First-principles data

At the DFT (PBEsol) level, InB₂NSb₂ (space group P3m1, trigonal) shows a K_0 of 98 GPa.
According to DFT (PBEsol), Ru2RhAl (space group P4/mmm) has a K_0 of 260 GPa.
According to r2SCAN+D3(BJ), carbon diselenide (space group Cmce, orthorhombic) (at 0.5 GPa) has a K_0 of 10 GPa.
According to SevenNet-l3i5 (machine-learned potential), Ga4AlN2As3 (space group R3m) has a K_0 of 75 GPa.
According to MACE-MPA-0 (machine-learned potential), HfZr₂N₃ (hafnium zirconium nitride) (space group P2₁/m, monoclinic) has a K_0 of 257 GPa.
At the PET-OMAD-S (machine-learned potential) level, Be2Sn2P3Sb (space group C2) (on the lattice of Be2Sn2P3As) shows a K_0 of 86 GPa.
In the lab, ZnSiO3 (ilmenite) shows a bulk modulus of 216 GPa (K' assumed 4, static compression XRD). According to SevenNet-l3i5 (machine-learned potential), zinc metasilicate (space group R32, rhombohedral) has a K_0 of 202 GPa.
At the DFT (PBEsol) level, the Nb-Cu-Co-Al compound NbCu₂CoAl₂ (space group Pmma, orthorhombic) (on the lattice of NbRu2CoAl2) shows a K_0 of 139 GPa.
According to DFT (PBEsol), rosiaite-type nickel antimonate has a K_0 of 147 GPa.
According to r2SCAN meta-GGA, SiGe (space group P4̄m2, tetragonal) has a K_0 of 85 GPa.
According to PET-OMAD-S (machine-learned potential), the Rh-Au compound Rh₃Au (space group Cmmm, orthorhombic) has a K_0 of 241 GPa.
At the r2SCAN meta-GGA level, GaAl4N5 (space group Imm2) shows a K_0 of 209 GPa.
According to PET-OMat-S (machine-learned potential), the Pd-Ni-Ga compound Pd₂NiGa (space group P4/mmm, tetragonal) has a K_0 of 162 GPa.
According to Stillinger-Weber (force field), HgZn₃S₄ (mercury zinc sulfide) (space group R3m, rhombohedral) has a K_0 of 83 GPa.
At the PET-MAD-S 1.6 (machine-learned potential) level, MgHf₂B₆ (magnesium hafnium boride) (space group P6/mmm, hexagonal) shows a K_0 of 169 GPa.
At the DFT (PBEsol) level, the V-Ni compound V₁₁Ni (space group Immm, orthorhombic) shows a K_0 of 201 GPa.
According to PET-OMAD-S (machine-learned potential), CdBe₄S₂Se₃ (space group Imm2, orthorhombic) has a K_0 of 76 GPa.
According to r2SCAN meta-GGA, RbVN₂ (rubidium vanadium nitride) (space group Fd3̄m, cubic) (on the lattice of CsVN2) has a K_0 of 103 GPa.
According to DFT (PBEsol), the Mg-Fe-Rh-Al compound MgFeRh₄Al₂ (space group P4/mmm, tetragonal) has a K_0 of 194 GPa.
At the SevenNet-0 (machine-learned potential) level, InAl₄Sb₂As₃ (space group I4̄m2, tetragonal) shows a K_0 of 53 GPa.
At the DFT (PBEsol) level, the Fe-Rh-Zn-Sn compound FeRh₄Zn₂Sn (space group P4/mmm, tetragonal) shows a K_0 of 206 GPa.
According to DFT (PBEsol), LuLiSn2 (space group P4/nmm) (on the lattice of LuZnSn2) has a K_0 of 58 GPa.
According to DFT (PBEsol), the Sc-Hf-Cd compound Sc₃HfCd₄ (space group P4/mmm, tetragonal) has a K_0 of 84 GPa.
According to DFT (PBEsol), TaSi₅C₆ (space group P4̄m2, tetragonal) has a K_0 of 216 GPa.